Calculated properties

Q: What does MACE-MPA-0 (machine-learned potential) give for C$_{6}$Si$_{2}$Ta$_{3}$W (P3m1)?
A: The G$_{Hill}$ is 55.45 GPa, the Young's modulus (Voigt–Reuss–Hill average) is 151.2 GPa, the elastic stiffness constant C$_{11}$ is 271.4 GPa, the elastic stiffness constant C$_{12}$ is 129.2 GPa, the elastic stiffness constant C$_{13}$ is 141.5 GPa and the elastic stiffness constant C$_{33}$ is 291.9 GPa.

Q: What does GGA-PBEsol give for CsClF (I4/mmm)?
A: The G$_{Hill}$ is 8.39 GPa, the Young's modulus (Voigt–Reuss–Hill average) is 22.13 GPa, the elastic stiffness constant C$_{11}$ is 28.66 GPa, the elastic stiffness constant C$_{12}$ is 16.38 GPa and the elastic stiffness constant C$_{13}$ is 11.11 GPa.

Q: What does PET-OMAD-S (machine-learned potential) give for Ca$_{2}$Ge$_{3}$Ir$_{4}$Zn (P$\bar{4}$m2)?
A: The G$_{Hill}$ is 40.09 GPa, the Young's modulus (Voigt–Reuss–Hill average) is 109.9 GPa, the elastic stiffness constant C$_{11}$ is 189.9 GPa, the elastic stiffness constant C$_{12}$ is 97.96 GPa, the elastic stiffness constant C$_{13}$ is 125.9 GPa and the elastic stiffness constant C$_{33}$ is 200.7 GPa.

Q: What does MACE-MPA-0 (machine-learned potential) give for Al$_{2}$Cu$_{2}$HgS$_{5}$ (Cm)?
A: The G$_{Hill}$ is 24.55 GPa, the Young's modulus (Voigt–Reuss–Hill average) is 65.61 GPa, the Voigt-Reuss-Hill Poisson ratio ν$_{VRH}$ is 0.336, the longitudinal acoustic velocity (polycrystalline average) is 4.741 km s⁻¹, the polycrystalline shear wave velocity is 2.354 km s⁻¹ and the Debye temperature (elastic) is 288.3 K.

Q: What does PET-OMAD-S (machine-learned potential) give for Mg$_{2}$S$_{3}$SeSn$_{2}$ (R$\bar{3}$m)?
A: The G$_{Hill}$ is 34.11 GPa, the Young's modulus (Voigt–Reuss–Hill average) is 86.57 GPa, the elastic stiffness constant C$_{11}$ is 94.18 GPa, the elastic stiffness constant C$_{12}$ is 36.49 GPa, the elastic stiffness constant C$_{13}$ is 48.06 GPa and the elastic stiffness constant C$_{33}$ is 114.7 GPa.

Task: estimate the PET-OMat-S (machine-learned potential) result for N$_{5}$Nb$_{4}$Zr (C2/m).
Answer: G$_{Hill}$ 105.9 GPa, Young's modulus (Voigt–Reuss–Hill average) 280.4 GPa, Voigt-Reuss-Hill Poisson ratio ν$_{VRH}$ 0.324, longitudinal acoustic velocity (polycrystalline average) 7.210 km s⁻¹, polycrystalline shear wave velocity 3.679 km s⁻¹ and Debye temperature (elastic) 546.7 K

Task: estimate the GGA-PBEsol result for ordered Cd$_{0.75}$Hg$_{0.25}$Se (R3m).
Answer: G$_{Hill}$ 15.02 GPa, Young's modulus (Voigt–Reuss–Hill average) 41.10 GPa, elastic stiffness constant C$_{11}$ 77.00 GPa, elastic stiffness constant C$_{12}$ 41.91 GPa, elastic stiffness constant C$_{13}$ 36.90 GPa and elastic stiffness constant C$_{33}$ 80.88 GPa

Task: estimate the PET-OMAD-S (machine-learned potential) result for Ag$_{2}$CuS$_{3}$SeV (Cm).
Answer: G$_{Hill}$ 15.39 GPa, Young's modulus (Voigt–Reuss–Hill average) 39.58 GPa, Voigt-Reuss-Hill Poisson ratio ν$_{VRH}$ 0.286, longitudinal acoustic velocity (polycrystalline average) 3.384 km s⁻¹, polycrystalline shear wave velocity 1.852 km s⁻¹ and Debye temperature (elastic) 215.0 K

Task: estimate the GGA-PBEsol result for Ti6Ga2Se (Fm-3m).
Answer: G$_{Hill}$ 38.74 GPa, Young's modulus (Voigt–Reuss–Hill average) 104.3 GPa, elastic stiffness constant C$_{11}$ 157.3 GPa, elastic stiffness constant C$_{12}$ 91.26 GPa and elastic stiffness constant C$_{44}$ 43.10 GPa

Q: What does SevenNet-0 (machine-learned potential) give for CoHf$_{2}$ (I4/mcm) (in the Ta$_{2}$Co lattice)?
A: The G$_{Hill}$ is 29.76 GPa, the Young's modulus (Voigt–Reuss–Hill average) is 85.22 GPa, the elastic stiffness constant C$_{11}$ is 246.6 GPa, the elastic stiffness constant C$_{12}$ is 182.2 GPa, the elastic stiffness constant C$_{13}$ is 184.0 GPa and the elastic stiffness constant C$_{33}$ is 280.4 GPa.

Q: What does EAM (force field) give for WMo8 (I4/mmm)?
A: The G$_{Hill}$ is 126.9 GPa, the Young's modulus (Voigt–Reuss–Hill average) is 329.9 GPa, the elastic stiffness constant C$_{11}$ is 464.1 GPa, the elastic stiffness constant C$_{12}$ is 179.7 GPa, the elastic stiffness constant C$_{13}$ is 179.7 GPa and the elastic stiffness constant C$_{33}$ is 464.1 GPa.

Task: estimate the GGA-PBEsol result for Mg2PbF6 (P-31m).
Answer: G$_{Hill}$ 29.99 GPa, Young's modulus (Voigt–Reuss–Hill average) 78.98 GPa, elastic stiffness constant C$_{11}$ 119.7 GPa, elastic stiffness constant C$_{12}$ 57.17 GPa and elastic stiffness constant C$_{13}$ 54.41 GPa